DFT results

PBEsol predicts that O on Se's site next to P on Se's site in 2H-WSe2 (space group P63/mmc) (2H polytype, at the measured lattice, charge -1, C3v symmetry) has a mean O–W distance (defect O to 3 W neighbours) of 2.068 angstrom and a mean P–W distance (defect P to 3 W neighbours) of 2.444 angstrom.